Simulation summary

Q: What does RPBE ΔSCF on r2SCAN+rVV10 geometries give for a surface Ir atom (bonded to 9 Ir, and to Cl and W of the adsorbate; 0.1 Å above the adsorbate-free surface's top heavy atom) beside intact adsorbed WOCl4 on clean Ir(111) (surface concentration Γ = 0.98 nm⁻²) (remark: its lab check passed, but had no case like this; partly dissociated, with a bond stretched by over 18%; at best metastable, as a reacted form is lower)?
A: The EB(Ir 4f7/2) (EF = 0, calibrated to one experimental line) is 60.58 eV and the Ir 4f7/2 CLS relative to the substrate component is -0.22 eV.